amorphous In-Ga-Zn oxide (In:Ga:Zn = 1:3:6), Zn atom (neighbours O at 1.94, 1.96 and 2.05 Å; nearest metal Zn at 2.81 Å; 1.9 Å from the defect) with the most spin in its sphere at an O vacancy holding one H (charge 0; as H on metal; the missing O was bonded to 1 In, 1 Ga and 2 Zn; nearest metals Zn at 1.7 Å, Zn at 1.9 Å, Ga at 2.2 Å, In at 2.3 Å and Zn at 2.8 Å)
functional: LAK on r2SCAN geometries
remark: not checked against measurements; a learned potential made the glass; it may ionize in a larger cell; the isotropic part lacks core polarization; this form is never the stable one in HSE06
⁶⁷Zn Fermi contact coupling constant: 374 MHz
principal ⁶⁷Zn hyperfine coupling constant of smallest magnitude: 364 MHz
intermediate-magnitude principal component of the zinc-67 hyperfine interaction: 365 MHz
largest-magnitude principal value of the ⁶⁷Zn hyperfine tensor: 394 MHz

amorphous gallium zinc oxide with an atomic Ga:Zn ratio of 1:2, Zn atom (neighbours O at 1.92, 1.95, 2.04 and 2.10 Å; nearest metal Zn at 2.86 Å; 4.84 Å from the defect) at an O vacancy (charge +1; the missing O was bonded to 1 Ga and 2 Zn; nearest metals Zn at 1.6 Å, Ga at 1.8 Å, Zn at 2.4 Å, Ga at 3.2 Å and Zn at 3.4 Å)
functional: LAK on r2SCAN geometries
remark: not checked against measurements; a learned potential made the glass; the isotropic part lacks core polarization; this form is never the stable one in HSE06
⁶⁷Zn Fermi contact coupling constant: 4.3 MHz
principal ⁶⁷Zn hyperfine coupling constant of smallest magnitude: 3.3 MHz
intermediate-magnitude principal component of the zinc-67 hyperfine interaction: 3.9 MHz
largest-magnitude principal value of the ⁶⁷Zn hyperfine tensor: 5.9 MHz

amorphous In-Ga-Zn oxide (In:Ga:Zn = 1:1:4), Zn atom (neighbours O at 1.98, 2.02, 2.08 and 2.24 Å; nearest metal Zn at 2.96 Å; 1.9 Å from the defect) at an O vacancy (charge +1; the missing O was bonded to 3 Zn; nearest metals Zn at 1.9 Å, Zn at 1.9 Å, Zn at 2.5 Å, Zn at 3.0 Å and Zn at 3.0 Å)
functional: LAK on r2SCAN geometries
remark: not checked against measurements; a learned potential made the glass; it may ionize in a larger cell; the isotropic part lacks core polarization; this form is never the stable one in HSE06
⁶⁷Zn Fermi contact coupling constant: 158 MHz
principal ⁶⁷Zn hyperfine coupling constant of smallest magnitude: 151 MHz
intermediate-magnitude principal component of the zinc-67 hyperfine interaction: 153 MHz
largest-magnitude principal value of the ⁶⁷Zn hyperfine tensor: 171 MHz

amorphous InGaZnO4, Zn atom (neighbours O at 1.92, 1.95 and 2.02 Å; nearest metal In at 2.84 Å; 1.87 Å from the defect) at an O vacancy (charge +1; the missing O was bonded to 3 In and 1 Zn; nearest metals In at 1.8 Å, Zn at 1.9 Å, In at 2.5 Å, In at 2.6 Å and Ga at 3.5 Å)
functional: LAK on r2SCAN geometries
remark: not checked against measurements; a learned potential made the glass; the isotropic part lacks core polarization; this form is never the stable one in HSE06
⁶⁷Zn Fermi contact coupling constant: 102 MHz
principal ⁶⁷Zn hyperfine coupling constant of smallest magnitude: 89.0 MHz
intermediate-magnitude principal component of the zinc-67 hyperfine interaction: 96.0 MHz
largest-magnitude principal value of the ⁶⁷Zn hyperfine tensor: 121 MHz

amorphous gallium zinc oxide with an atomic Ga:Zn ratio of 1:5, Zn atom (neighbours O at 1.90, 1.94, 2.04 and 2.16 Å; nearest metal Zn at 3.15 Å; 5.84 Å from the defect) at an O vacancy holding one H (charge 0; as H on metal; the missing O was bonded to 5 Zn; nearest metals Zn at 2.0 Å, Zn at 2.2 Å, Zn at 2.2 Å, Zn at 2.4 Å and Zn at 2.4 Å)
functional: LAK on r2SCAN geometries
remark: not checked against measurements; a learned potential made the glass; it may ionize in a larger cell; the isotropic part lacks core polarization; this form is never the stable one in HSE06
⁶⁷Zn Fermi contact coupling constant: 20.5 MHz
principal ⁶⁷Zn hyperfine coupling constant of smallest magnitude: 19.8 MHz
intermediate-magnitude principal component of the zinc-67 hyperfine interaction: 20.1 MHz
largest-magnitude principal value of the ⁶⁷Zn hyperfine tensor: 21.6 MHz

amorphous phase of In-Ga-Zn-O with 5:1:6 cation stoichiometry, Zn atom (neighbours O at 1.88, 1.93, 1.98 and 2.07 Å; nearest metal Zn at 2.74 Å; 4.34 Å from the defect) at interstitial H (charge 0; as H on metal; nearest metals Zn at 1.7 Å, Zn at 2.0 Å, Zn at 2.5 Å, In at 2.6 Å and Zn at 3.0 Å)
functional: HSE06 on r2SCAN geometries
remark: a learned potential made the glass; the structure isn't a minimum in HSE06; the isotropic part lacks core polarization; this form is never the stable one in HSE06
⁶⁷Zn Fermi contact coupling constant: -11.5 MHz
principal ⁶⁷Zn hyperfine coupling constant of smallest magnitude: -7.1 MHz
intermediate-magnitude principal component of the zinc-67 hyperfine interaction: -12.8 MHz
largest-magnitude principal value of the ⁶⁷Zn hyperfine tensor: -14.5 MHz

amorphous In-Zn oxide (In:Zn = 1:2), Zn atom (neighbours O at 1.97, 1.98, 2.03 and 2.11 Å; nearest metal Zn at 2.90 Å; 3.22 Å from the defect) at interstitial H (charge 0; as H on metal; nearest metals Zn at 1.8 Å, Zn at 1.8 Å, In at 3.0 Å, In at 3.1 Å and Zn at 3.2 Å)
functional: LAK on r2SCAN geometries
remark: a learned potential made the glass; the structure isn't a minimum in HSE06; the isotropic part lacks core polarization; this form is never the stable one in HSE06
⁶⁷Zn Fermi contact coupling constant: -7.3 MHz
principal ⁶⁷Zn hyperfine coupling constant of smallest magnitude: -6.4 MHz
intermediate-magnitude principal component of the zinc-67 hyperfine interaction: -7.2 MHz
largest-magnitude principal value of the ⁶⁷Zn hyperfine tensor: -8.2 MHz

amorphous indium zinc oxide with an atomic In:Zn ratio of 1:3, Zn atom (neighbours O at 1.92, 1.94 and 1.98 Å; H at 1.68 Å; nearest metal Zn at 2.80 Å; 1.68 Å from the defect) at an O vacancy holding two H (charge +1; as two H on metals; the missing O was bonded to 1 In and 3 Zn; nearest metals Zn at 1.9 Å, Zn at 2.1 Å, Zn at 2.2 Å, In at 2.4 Å and Zn at 3.0 Å)
functional: r²SCAN
remark: a learned potential made the glass; the structure isn't a minimum in HSE06; the isotropic part lacks core polarization; this form is never the stable one in HSE06
⁶⁷Zn Fermi contact coupling constant: -3.8 MHz
principal ⁶⁷Zn hyperfine coupling constant of smallest magnitude: -11.2 MHz
intermediate-magnitude principal component of the zinc-67 hyperfine interaction: 12.3 MHz
largest-magnitude principal value of the ⁶⁷Zn hyperfine tensor: -12.6 MHz

amorphous indium zinc oxide with an atomic In:Zn ratio of 5:1, Zn atom (neighbours O at 1.89, 1.90 and 2.12 Å; nearest metal In at 2.88 Å; 1.79 Å from the defect) at an O vacancy (charge +1; the missing O was bonded to 1 In and 2 Zn; nearest metals Zn at 1.8 Å, In at 2.0 Å, Zn at 2.3 Å, In at 3.1 Å and In at 3.6 Å)
functional: HSE06 on r2SCAN geometries
remark: not checked against measurements; a learned potential made the glass; it may ionize in a larger cell; the isotropic part lacks core polarization; this form is never the stable one in HSE06
⁶⁷Zn Fermi contact coupling constant: 217 MHz
principal ⁶⁷Zn hyperfine coupling constant of smallest magnitude: 206 MHz
intermediate-magnitude principal component of the zinc-67 hyperfine interaction: 209 MHz
largest-magnitude principal value of the ⁶⁷Zn hyperfine tensor: 236 MHz

amorphous phase of In-Ga-Zn-O with 3:1:2 cation stoichiometry, metal with the most spin at interstitial H (charge 0; with a neutral H atom or a hole on O)
functional: LAK on r2SCAN geometries
remark: a learned potential made the glass; the isotropic part lacks core polarization; such forms are almost never the stable ones; most sites ionize in HSE06
isotropic ⁶⁷Zn hyperfine coupling (mean over 8 sites where that is Zn): -36.0 MHz
isotropic ⁶⁷Zn hyperfine coupling (lowest of 8 sites where that is Zn): -63.0 MHz
isotropic ⁶⁷Zn hyperfine coupling (highest of 8 sites where that is Zn): -4.0 MHz
scatter (1σ) of the isotropic ⁶⁷Zn hyperfine coupling (over 8 sites where that is Zn): 20 MHz

amorphous In-Ga-Zn oxide (In:Ga:Zn = 1:2:1), Zn atom (neighbours O at 1.91, 1.91 and 1.92 Å; nearest metal Zn at 3.08 Å; 2.05 Å from the defect) at an O vacancy (charge +1; the missing O was bonded to 2 In, 1 Ga and 1 Zn; nearest metals Zn at 2.1 Å, In at 2.2 Å, In at 2.3 Å, Ga at 2.5 Å and In at 3.3 Å)
functional: HSE06 on r2SCAN geometries
remark: not checked against measurements; a learned potential made the glass; the isotropic part lacks core polarization; this form is never the stable one in HSE06
⁶⁷Zn Fermi contact coupling constant: 131 MHz
principal ⁶⁷Zn hyperfine coupling constant of smallest magnitude: 122 MHz
intermediate-magnitude principal component of the zinc-67 hyperfine interaction: 124 MHz
largest-magnitude principal value of the ⁶⁷Zn hyperfine tensor: 145 MHz

amorphous gallium zinc oxide with an atomic Ga:Zn ratio of 2:1, Zn atom (neighbours O at 1.92, 1.94, 1.98 and 2.08 Å; nearest metal Ga at 2.90 Å; 6.51 Å from the defect) at an O vacancy holding one H (charge 0; as H on metal; the missing O was bonded to 2 Ga and 1 Zn; nearest metals Zn at 1.6 Å, Ga at 1.9 Å, Ga at 2.2 Å, Zn at 3.3 Å and Zn at 3.6 Å)
functional: LAK on r2SCAN geometries
remark: not checked against measurements; a learned potential made the glass; the isotropic part lacks core polarization; this form is never the stable one in HSE06
⁶⁷Zn Fermi contact coupling constant: 8.6 MHz
principal ⁶⁷Zn hyperfine coupling constant of smallest magnitude: 7.8 MHz
intermediate-magnitude principal component of the zinc-67 hyperfine interaction: 7.9 MHz
largest-magnitude principal value of the ⁶⁷Zn hyperfine tensor: 9.9 MHz

amorphous phase of In-Ga-Zn-O with 3:1:1 cation stoichiometry, Zn atom (neighbours O at 1.97, 2.00, 2.10 and 2.18 Å; H at 1.70 Å; nearest metal In at 3.16 Å; 1.7 Å from the defect) at interstitial H (charge 0; as H on metal; nearest metals Zn at 1.7 Å, Zn at 2.0 Å, In at 2.9 Å, In at 3.0 Å and In at 3.2 Å)
functional: LAK on r2SCAN geometries
remark: a learned potential made the glass; the structure isn't a minimum in HSE06; the isotropic part lacks core polarization; this form is never the stable one in HSE06
⁶⁷Zn Fermi contact coupling constant: 13.1 MHz
principal ⁶⁷Zn hyperfine coupling constant of smallest magnitude: -2.7 MHz
intermediate-magnitude principal component of the zinc-67 hyperfine interaction: 6.8 MHz
largest-magnitude principal value of the ⁶⁷Zn hyperfine tensor: 35.2 MHz

amorphous indium zinc oxide with an atomic In:Zn ratio of 1:5, Zn atom (neighbours O at 1.92, 1.93, 1.96 and 1.97 Å; nearest metal Zn at 2.79 Å; 3.03 Å from the defect) at interstitial H (charge 0; as H on metal; nearest metals Zn at 1.7 Å, Zn at 1.8 Å, Zn at 2.1 Å, Zn at 3.0 Å and Zn at 3.1 Å)
functional: r²SCAN
remark: a learned potential made the glass; the structure isn't a minimum in HSE06; the isotropic part lacks core polarization; this form is never the stable one in HSE06
⁶⁷Zn Fermi contact coupling constant: -8.5 MHz
principal ⁶⁷Zn hyperfine coupling constant of smallest magnitude: -5.8 MHz
intermediate-magnitude principal component of the zinc-67 hyperfine interaction: -9.3 MHz
largest-magnitude principal value of the ⁶⁷Zn hyperfine tensor: -10.3 MHz

amorphous In-Zn oxide (In:Zn = 1:1), Zn atom (neighbours O at 1.93, 1.94, 2.05 and 2.05 Å; H at 1.87 Å; nearest metal Zn at 2.85 Å; 1.87 Å from the defect) at interstitial H (charge 0; as H on metal; nearest metals Zn at 1.7 Å, Zn at 1.9 Å, Zn at 2.5 Å, Zn at 3.1 Å and Zn at 3.1 Å)
functional: LAK on r2SCAN geometries
remark: a learned potential made the glass; the structure isn't a minimum in HSE06; the isotropic part lacks core polarization; this form is never the stable one in HSE06
⁶⁷Zn Fermi contact coupling constant: -39.9 MHz
principal ⁶⁷Zn hyperfine coupling constant of smallest magnitude: -31.5 MHz
intermediate-magnitude principal component of the zinc-67 hyperfine interaction: -35.8 MHz
largest-magnitude principal value of the ⁶⁷Zn hyperfine tensor: -52.4 MHz

amorphous phase of In-Ga-Zn-O with 1:1:2 cation stoichiometry, Zn atom (neighbours O at 1.87, 1.88 and 1.91 Å; nearest metal Zn at 2.89 Å; 2.07 Å from the defect) at an O vacancy (charge +1; the missing O was bonded to 1 Ga and 2 Zn; nearest metals Ga at 1.9 Å, Zn at 2.1 Å, Zn at 2.5 Å, Zn at 3.2 Å and Ga at 3.3 Å)
functional: HSE06 on r2SCAN geometries
remark: not checked against measurements; a learned potential made the glass; the isotropic part lacks core polarization; this form is never the stable one in HSE06
⁶⁷Zn Fermi contact coupling constant: 26.4 MHz
principal ⁶⁷Zn hyperfine coupling constant of smallest magnitude: 22.0 MHz
intermediate-magnitude principal component of the zinc-67 hyperfine interaction: 22.9 MHz
largest-magnitude principal value of the ⁶⁷Zn hyperfine tensor: 34.2 MHz

amorphous gallium zinc oxide with an atomic Ga:Zn ratio of 5:1, Zn atom (neighbours O at 1.99, 2.03, 2.21 and 2.42 Å; H at 1.82 Å; nearest metal Ga at 3.00 Å; 1.82 Å from the defect) at an O vacancy holding one H (charge 0; as H on metal; the missing O was bonded to 2 Ga and 1 Zn; nearest metals Ga at 1.9 Å, Ga at 2.0 Å, Zn at 2.3 Å, Ga at 3.2 Å and Ga at 3.3 Å)
functional: r²SCAN
remark: not checked against measurements; a learned potential made the glass; it may ionize in a larger cell; the isotropic part lacks core polarization; this form is never the stable one in HSE06
⁶⁷Zn Fermi contact coupling constant: 26.4 MHz
principal ⁶⁷Zn hyperfine coupling constant of smallest magnitude: 24.5 MHz
intermediate-magnitude principal component of the zinc-67 hyperfine interaction: 25.4 MHz
largest-magnitude principal value of the ⁶⁷Zn hyperfine tensor: 29.3 MHz

amorphous gallium zinc oxide with an atomic Ga:Zn ratio of 1:1, Zn atom (neighbours O at 1.92, 1.94, 2.08 and 2.30 Å; nearest metal Ga at 2.79 Å; 5.45 Å from the defect) at an O vacancy holding one H (charge 0; as H on metal; the missing O was bonded to 2 Ga and 1 Zn; nearest metals Zn at 1.8 Å, Ga at 1.9 Å, Zn at 2.5 Å, Ga at 2.8 Å and Ga at 3.3 Å)
functional: LAK on r2SCAN geometries
remark: not checked against measurements; a learned potential made the glass; the isotropic part lacks core polarization; this form is never the stable one in HSE06
⁶⁷Zn Fermi contact coupling constant: 5.0 MHz
principal ⁶⁷Zn hyperfine coupling constant of smallest magnitude: -3.5 MHz
intermediate-magnitude principal component of the zinc-67 hyperfine interaction: 5.9 MHz
largest-magnitude principal value of the ⁶⁷Zn hyperfine tensor: 12.5 MHz

amorphous In-Zn oxide (In:Zn = 2:1), Zn atom (neighbours O at 1.90, 1.94, 1.95 and 2.07 Å; nearest metal In at 2.97 Å; 4.34 Å from the defect) at interstitial H (charge 0; as H on metal; nearest metals Zn at 1.7 Å, In at 2.1 Å, Zn at 3.0 Å, Zn at 3.3 Å and In at 3.4 Å)
functional: HSE06 on r2SCAN geometries
remark: a learned potential made the glass; the structure isn't a minimum in HSE06; the isotropic part lacks core polarization; this form is never the stable one in HSE06
⁶⁷Zn Fermi contact coupling constant: 0.6 MHz
principal ⁶⁷Zn hyperfine coupling constant of smallest magnitude: -1.4 MHz
intermediate-magnitude principal component of the zinc-67 hyperfine interaction: -2.4 MHz
largest-magnitude principal value of the ⁶⁷Zn hyperfine tensor: 5.5 MHz

amorphous phase of In-Ga-Zn-O with 4:2:3 cation stoichiometry, Zn atom (neighbours O at 1.90, 1.90 and 2.07 Å; nearest metal In at 2.89 Å; 2.14 Å from the defect) at an O vacancy (charge +1; the missing O was bonded to 1 In, 1 Ga and 1 Zn; nearest metals In at 1.5 Å, Zn at 2.1 Å, Zn at 2.8 Å, Ga at 3.2 Å and Ga at 3.4 Å)
functional: LAK on r2SCAN geometries
remark: not checked against measurements; a learned potential made the glass; the isotropic part lacks core polarization; this form is never the stable one in HSE06
⁶⁷Zn Fermi contact coupling constant: 45.2 MHz
principal ⁶⁷Zn hyperfine coupling constant of smallest magnitude: 38.6 MHz
intermediate-magnitude principal component of the zinc-67 hyperfine interaction: 42.0 MHz
largest-magnitude principal value of the ⁶⁷Zn hyperfine tensor: 55.1 MHz

amorphous phase of In-Ga-Zn-O with 1:3:2 cation stoichiometry, Zn atom (neighbours O at 1.92, 1.93, 1.96 and 2.08 Å; nearest metal Zn at 2.78 Å; 3.02 Å from the defect) at interstitial H (charge 0; as H on metal; nearest metals In at 2.2 Å, Ga at 2.7 Å, Ga at 2.9 Å, Zn at 3.0 Å and Zn at 3.0 Å)
functional: r²SCAN
remark: a learned potential made the glass; the isotropic part lacks core polarization; this form is never the stable one in HSE06
⁶⁷Zn Fermi contact coupling constant: -4.8 MHz
principal ⁶⁷Zn hyperfine coupling constant of smallest magnitude: -4.5 MHz
intermediate-magnitude principal component of the zinc-67 hyperfine interaction: -4.8 MHz
largest-magnitude principal value of the ⁶⁷Zn hyperfine tensor: -5.0 MHz

amorphous phase of In-Ga-Zn-O with 2:1:2 cation stoichiometry, Zn atom (neighbours O at 1.97, 1.97, 1.98 and 2.03 Å; nearest metal Ga at 2.91 Å; 4.94 Å from the defect) at an O vacancy (charge +1; the missing O was bonded to 1 In, 1 Ga and 1 Zn; nearest metals Ga at 1.8 Å, Zn at 1.9 Å, In at 2.4 Å, Zn at 3.3 Å and Zn at 3.4 Å)
functional: HSE06 on r2SCAN geometries
remark: not checked against measurements; a learned potential made the glass; the isotropic part lacks core polarization; this form is never the stable one in HSE06
⁶⁷Zn Fermi contact coupling constant: 15.0 MHz
principal ⁶⁷Zn hyperfine coupling constant of smallest magnitude: 14.0 MHz
intermediate-magnitude principal component of the zinc-67 hyperfine interaction: 14.3 MHz
largest-magnitude principal value of the ⁶⁷Zn hyperfine tensor: 16.6 MHz